Ti2CO, (110) thin film, about 8 Å thick, with V for the outermost Ti by GGA-PBEsol -> net spin moment 0.10 μB per atom
(100) RbKMgH4 surface (I4mm), 8.1 Å film by sX-LDA -> calculated electronic band gap 3.04 eV
Ba2BiTaO6 (C2/m), As substituting for Bi, 1 in 4 by HSE (remark: doubtful: it includes the strain energy of another functional's geometry) -> substitution energy -0.56 eV
(010) Cs2SnHg2Te4 surface (C2/m), 7.0 Å film by WC -> EA 2.68 eV
Ru2CoAl3 (P4/nmm), neutral Ru-on-Al antisite (8-fold site), 24-atom cell by GAM (remark: doubtful) -> net μ_spin per cell 2.317 μ_B
FrAgF5 (C2/m) by r²SCAN -> formation energy from the elements -1.68 eV atom⁻¹
Rh (Fm-3m), (001) surface, 17.0 Å film by WC (remark: doubtful: it includes the strain energy of another functional's geometry) -> surface energy γ 2.80 J m-2
ordered GaTe0.5Se0.5, point defect V_{Te}× in a sheet, 32-atom cell, from the pure elements by LDA (remark: doubtful: it includes the strain energy of another functional's geometry) -> energy of formation 2.40 eV
VMn2Ga (Fm-3m) by r²SCAN (remark: doubtful) -> net spin moment 1.11 μB per atom [observed: saturation moment per atom = 0.415 μB (L2_1)]
Ti8C3N2 (C2/m), (110) surface, 5.1 Å film by HSE -> calculated electronic band gap 0.00 eV
Lu3Sb3TeO12 (P1) by rev-vdW-DF2 -> electron band mass 1.30 m0
LaTlI, ultrathin sheet by HSE -> VBM depth below vacuum 4.23 eV
(110) Sr2PtH6 surface (Cmce), 10.2 Å film by N12-SX -> calculated Eg^dir 2.849 eV
Ir4Co5 (I4/mmm) by r²SCAN+rVV10 -> net spin moment 1.09 μB per atom
CdGeBr4 (C2/m) by rev-vdW-DF2 -> electron band mass 0.44 m0
UH2O4 (Cmce), neutral U vacancy, 56-atom cell, from the pure elements by GGA-PBEsol -> energy of formation 14.82 eV
WMoSeTe3, point defect V_{Te}× (site 1 of 3) in a sheet, 36-atom cell by WC (remark: doubtful) -> EA 4.26 eV
Ni5SnSe2 (I4/mmm), ultrathin sheet, 2 layers by HSE -> E_vac − EF 5.07 eV
In5AlP2As4 (P3m1), point defect V_{P}× (next to 4 In), 48-atom cell by LDA (remark: doubtful) -> net μ_spin per cell 0.455 μ_B, largest local magnetic moment (spin contribution) 0.033 μ_B
Ge (germanium) (P-3m1), vanadium at a substitutional site, 1 in 36 by PET-OMat-S+D3(BJ) (machine-learned potential) -> substitution energy 2.58 eV
Ti2RuSi2, (100) film, about 9 Å thick (on the ordered crystal's own axes), with Hf for the outermost Ti by r²SCAN -> electronic DOS in a window of about ±0.2 eV centered on the Fermi energy 0.553 states/eV per atom
(001) V2W5 surface (C2/m), 20.6 Å film by HISS -> calculated electronic band gap 0.00 eV
(100) Pt4Sn surface (I4/m), 9.4 Å film by r²SCAN -> mean nearest-neighbour (NN) spacing 2.700 angstrom, film thickness t from the outermost nuclear positions 8.153 angstrom, closest atom–atom distance 2.669 angstrom
VOF (vanadium(III) oxyfluoride) (P4_12_12), (001) surface plane, 6.1 Å film by LDA -> E_vac − EF 4.30 eV